## Ti<sub>5</sub>Si<sub>2</sub>Te [I4/mcm, No. 140]
r2SCAN results
imaginary part of the interband dielectric function at 3 eV: 13
imaginary part of the interband dielectric function at 5 eV: 8.7

## Sr2RhIr3Ge4 [P-4m2]
r2SCAN results
imaginary part of the interband dielectric function at 3 eV: 8.1
imaginary part of the interband dielectric function at 5 eV: 5.3

## Sc6Ge2Te3S [C2/m]
r2SCAN results
imaginary part of the interband dielectric function at 0.5 eV: 4.4
imaginary part of the interband dielectric function at 0.75 eV: 4.8
imaginary part of the interband dielectric function at 1 eV: 5.8
imaginary part of the interband dielectric function at 1.25 eV: 11
imaginary part of the interband dielectric function at 1.5 eV: 14
imaginary part of the interband dielectric function at 2 eV: 13

## ScHf<sub>2</sub>N<sub>2</sub> [Immm, No. 71]
r2SCAN results
imaginary part of the interband dielectric function at 3 eV: 12
imaginary part of the interband dielectric function at 5 eV: 6.0

## ordered Zr<sub>0.2</sub>Ti<sub>0.8</sub>Fe [P4/mmm, No. 123]
r2SCAN results
imaginary part of the interband dielectric function at 0.5 eV: 61
imaginary part of the interband dielectric function at 0.75 eV: 39
imaginary part of the interband dielectric function at 1 eV: 25
imaginary part of the interband dielectric function at 1.25 eV: 21
imaginary part of the interband dielectric function at 1.5 eV: 19
imaginary part of the interband dielectric function at 2 eV: 18

## AuIn<sub>2</sub>Se<sub>4</sub> [I-4, No. 82]
r2SCAN+rVV10 results
imaginary part of the interband dielectric function at 3 eV: 5.1
imaginary part of the interband dielectric function at 5 eV: 8.3

## Y5Rh2Sn [I4/mcm]
r2SCAN results
imaginary part of the interband dielectric function at 0.5 eV: 62
imaginary part of the interband dielectric function at 0.75 eV: 43
imaginary part of the interband dielectric function at 1 eV: 29
imaginary part of the interband dielectric function at 1.25 eV: 23
imaginary part of the interband dielectric function at 1.5 eV: 20
imaginary part of the interband dielectric function at 2 eV: 17

## TiPd3Pt4 [I4/mmm]
r2SCAN results
imaginary part of the interband dielectric function at 3 eV: 17
imaginary part of the interband dielectric function at 5 eV: 4.9

## Sr<sub>2</sub>Pd<sub>3</sub>P<sub>3</sub> [Immm, No. 71]
r2SCAN results
imaginary part of the interband dielectric function at 3 eV: 8.4
imaginary part of the interband dielectric function at 5 eV: 6.2

## SrCaAg [C2/m, No. 12]
r2SCAN results
imaginary part of the interband dielectric function at 3 eV: 2.9
imaginary part of the interband dielectric function at 5 eV: 3.1

## ordered AgIn<sub>0.5</sub>Al<sub>0.5</sub> [Pmm2, No. 25]
r2SCAN results
imaginary part of the interband dielectric function at 0.5 eV: 55
imaginary part of the interband dielectric function at 0.75 eV: 72
imaginary part of the interband dielectric function at 1 eV: 56
imaginary part of the interband dielectric function at 1.25 eV: 38
imaginary part of the interband dielectric function at 1.5 eV: 29
imaginary part of the interband dielectric function at 2 eV: 21

## Ba<sub>2</sub>Pd<sub>2</sub>Si [Fdd2, No. 43]
r2SCAN results
imaginary part of the interband dielectric function at 0.5 eV: 27
imaginary part of the interband dielectric function at 0.75 eV: 27
imaginary part of the interband dielectric function at 1 eV: 29
imaginary part of the interband dielectric function at 1.25 eV: 31
imaginary part of the interband dielectric function at 1.5 eV: 26
imaginary part of the interband dielectric function at 2 eV: 16

## CaMgAgGa [F-43m, No. 216]
r2SCAN results
imaginary part of the interband dielectric function at 3 eV: 6.0
imaginary part of the interband dielectric function at 5 eV: 5.0

## La<sub>2</sub>MnAl<sub>3</sub> [R-3m, No. 166]
r2SCAN results
imaginary part of the interband dielectric function at 3 eV: 13
imaginary part of the interband dielectric function at 5 eV: 8.2

## YAuAl [P-6m2, No. 187]
r2SCAN results
imaginary part of the interband dielectric function at 0.5 eV: 38
imaginary part of the interband dielectric function at 0.75 eV: 56
imaginary part of the interband dielectric function at 1 eV: 46
imaginary part of the interband dielectric function at 1.25 eV: 18
imaginary part of the interband dielectric function at 1.5 eV: 14
imaginary part of the interband dielectric function at 2 eV: 15

## Sc3IrO [Cmcm]
r2SCAN results
imaginary part of the interband dielectric function at 3 eV: 10
imaginary part of the interband dielectric function at 5 eV: 8.4

## NiSnAs [P2<sub>1</sub>/c, No. 14]
r2SCAN results
imaginary part of the interband dielectric function at 3 eV: 25
imaginary part of the interband dielectric function at 5 eV: 8.4

## Mg<sub>5</sub>Rh<sub>4</sub>In [P4/mmm, No. 123]
r2SCAN results
imaginary part of the interband dielectric function at 0.5 eV: 72
imaginary part of the interband dielectric function at 0.75 eV: 50
imaginary part of the interband dielectric function at 1 eV: 36
imaginary part of the interband dielectric function at 1.25 eV: 18
imaginary part of the interband dielectric function at 1.5 eV: 17
imaginary part of the interband dielectric function at 2 eV: 14

## ScFe<sub>4</sub>P<sub>12</sub> [Im-3, No. 204]
r2SCAN results
imaginary part of the interband dielectric function at 3 eV: 15
imaginary part of the interband dielectric function at 5 eV: 19

## RhCuZn4 [Cmcm]
r2SCAN results
imaginary part of the interband dielectric function at 0.5 eV: 74
imaginary part of the interband dielectric function at 0.75 eV: 55
imaginary part of the interband dielectric function at 1 eV: 36
imaginary part of the interband dielectric function at 1.25 eV: 29
imaginary part of the interband dielectric function at 1.5 eV: 18
imaginary part of the interband dielectric function at 2 eV: 13

## La<sub>4</sub>Zn<sub>3</sub>Sn [R-3m, No. 166]
r2SCAN results
imaginary part of the interband dielectric function at 0.5 eV: 35
imaginary part of the interband dielectric function at 0.75 eV: 37
imaginary part of the interband dielectric function at 1 eV: 40
imaginary part of the interband dielectric function at 1.25 eV: 36
imaginary part of the interband dielectric function at 1.5 eV: 27
imaginary part of the interband dielectric function at 2 eV: 21

## ordered Hf<sub>0.125</sub>Zr<sub>0.625</sub>Ti<sub>0.25</sub> [Immm, No. 71]
r2SCAN results
imaginary part of the interband dielectric function at 3 eV: 16
imaginary part of the interband dielectric function at 5 eV: 7.2

## Sc<sub>2</sub>Zr<sub>3</sub>Ni<sub>2</sub> [C2/m, No. 12]
r2SCAN results
imaginary part of the interband dielectric function at 3 eV: 13
imaginary part of the interband dielectric function at 5 eV: 7.4

## Zn<sub>2</sub>Sn [Cmcm, No. 63]
r2SCAN results
imaginary part of the interband dielectric function at 3 eV: 10
imaginary part of the interband dielectric function at 5 eV: 2.0